Calculated properties

* gaseous BH2(NH3), name: amminedihydridoboron: binary-encounter-Bethe (BEB) theory on G0W0 levels//ωB97X-D3(BJ) (remark: not checked against measurements) total ionisation cross section σ_ion for 8 eV electrons 0.557 Å², total ionisation cross section σ_ion for 10 eV electrons 1.07 Å², total ionisation cross section σ_ion for 12 eV electrons 1.53 Å², total ionisation cross section σ_ion for 15 eV electrons 2.45 Å², total ionisation cross section σ_ion for 20 eV electrons 3.77 Å², total ionisation cross section σ_ion for 30 eV electrons 5.67 Å²
* gaseous Ru(CO)2(tBu-dad), name: dicarbonyl(1,4-di-tert-butyl-1,4-diazabutadiene)ruthenium: binary-encounter-Bethe (BEB) theory on G0W0 levels//ωB97X-D3(BJ) (remark: not checked against measurements; a ground state's spin is unsure) total ionisation cross section σ_ion for 8 eV electrons 0.348 Å², total ionisation cross section σ_ion for 10 eV electrons 1.31 Å², total ionisation cross section σ_ion for 12 eV electrons 2.95 Å², total ionisation cross section σ_ion for 15 eV electrons 7.23 Å², total ionisation cross section σ_ion for 20 eV electrons 16.9 Å², total ionisation cross section σ_ion for 30 eV electrons 31.1 Å²
* gaseous SrO, name: strontium monoxide: binary-encounter-Bethe (BEB) theory on G0W0 levels//ωB97X-D3(BJ) (remark: not checked against measurements) total ionisation cross section σ_ion for 8 eV electrons 1.67 Å², total ionisation cross section σ_ion for 10 eV electrons 3.32 Å², total ionisation cross section σ_ion for 12 eV electrons 4.65 Å², total ionisation cross section σ_ion for 15 eV electrons 6.16 Å², total ionisation cross section σ_ion for 20 eV electrons 7.79 Å², total ionisation cross section σ_ion for 30 eV electrons 9.43 Å²
* gaseous Ru(C4H6)(CO), name: (butadiene)(carbonyl)ruthenium: binary-encounter-Bethe (BEB) theory on Hartree-Fock orbitals with an ωB97M-V threshold (remark: not checked against measurements) total ionisation cross section σ_ion for 8 eV electrons 0.0623 Å²
* gaseous Ir(N2), name: (dinitrogen)iridium: binary-encounter-Bethe (BEB) theory on G0W0 levels//ωB97X-D3(BJ) (remark: not checked against measurements) total ionisation cross section σ_ion for 8 eV electrons 0.0203 Å², total ionisation cross section σ_ion for 10 eV electrons 0.806 Å², total ionisation cross section σ_ion for 12 eV electrons 2.04 Å², total ionisation cross section σ_ion for 15 eV electrons 3.61 Å², total ionisation cross section σ_ion for 20 eV electrons 5.86 Å², total ionisation cross section σ_ion for 30 eV electrons 8.78 Å²
* gaseous SiH2(NiPr2), name: (diisopropylamido)dihydridosilicon: binary-encounter-Bethe (BEB) theory on G0W0 levels//ωB97X-D3(BJ) (remark: not checked against measurements) total ionisation cross section σ_ion for 8 eV electrons 0.159 Å², total ionisation cross section σ_ion for 10 eV electrons 0.628 Å², total ionisation cross section σ_ion for 12 eV electrons 1.28 Å², total ionisation cross section σ_ion for 15 eV electrons 3.69 Å², total ionisation cross section σ_ion for 20 eV electrons 9.27 Å², total ionisation cross section σ_ion for 30 eV electrons 17.2 Å²
* gaseous HfH2F, name: fluorodihydridohafnium: binary-encounter-Bethe (BEB) theory on G0W0 levels//ωB97X-D3(BJ) (remark: not checked against measurements; a structure keeps a stray imaginary mode) total ionisation cross section σ_ion for 8 eV electrons 0.0240 Å², total ionisation cross section σ_ion for 10 eV electrons 0.296 Å², total ionisation cross section σ_ion for 12 eV electrons 0.770 Å², total ionisation cross section σ_ion for 15 eV electrons 1.86 Å², total ionisation cross section σ_ion for 20 eV electrons 3.55 Å², total ionisation cross section σ_ion for 30 eV electrons 5.51 Å²
* gaseous AlMe(NHMe), name: methyl(methylamido)aluminium: binary-encounter-Bethe (BEB) theory on G0W0 levels//ωB97X-D3(BJ) (remark: not checked against measurements) total ionisation cross section σ_ion for 8 eV electrons 0.0952 Å², total ionisation cross section σ_ion for 10 eV electrons 0.621 Å², total ionisation cross section σ_ion for 12 eV electrons 1.37 Å², total ionisation cross section σ_ion for 15 eV electrons 2.80 Å², total ionisation cross section σ_ion for 20 eV electrons 5.73 Å², total ionisation cross section σ_ion for 30 eV electrons 9.56 Å²
* gaseous Hf(NH2)2, name: diamidohafnium: binary-encounter-Bethe (BEB) theory on G0W0 levels//ωB97X-D3(BJ) (remark: not checked against measurements; the spin-orbit correction may lower a closed shell slightly too much) total ionisation cross section σ_ion for 8 eV electrons 0.954 Å², total ionisation cross section σ_ion for 10 eV electrons 2.01 Å², total ionisation cross section σ_ion for 12 eV electrons 3.26 Å², total ionisation cross section σ_ion for 15 eV electrons 4.98 Å², total ionisation cross section σ_ion for 20 eV electrons 7.41 Å², total ionisation cross section σ_ion for 30 eV electrons 10.2 Å²
* gaseous Ru(acac)2(cod), name: bis(acetylacetonato)(1,5-cyclooctadiene)ruthenium: binary-encounter-Bethe (BEB) theory on Hartree-Fock orbitals with an ωB97M-V threshold (remark: not checked against measurements) total ionisation cross section σ_ion for 8 eV electrons 0.286 Å², total ionisation cross section σ_ion for 10 eV electrons 1.05 Å², total ionisation cross section σ_ion for 12 eV electrons 2.79 Å², total ionisation cross section σ_ion for 15 eV electrons 6.89 Å², total ionisation cross section σ_ion for 20 eV electrons 17.2 Å², total ionisation cross section σ_ion for 30 eV electrons 33.7 Å²